{"formula": "Sn (100) on a β-gallia-type Al2O3 (100) substrate", "xc": "r²SCAN+rVV10", "interfacial spacing d [Å]": 3.35}
{"formula": "Ti (0001) on a SrF2 (111) substrate", "xc": "r²SCAN+rVV10", "interfacial spacing d [Å]": 1.33}
{"formula": "Re (0001) on a CaTiO3 (100) substrate", "xc": "r²SCAN+rVV10", "interfacial spacing d [Å]": 1.42}
{"formula": "Ta (110) on a LaScO3 (001) substrate", "xc": "r²SCAN+rVV10", "interfacial spacing d [Å]": 1.85}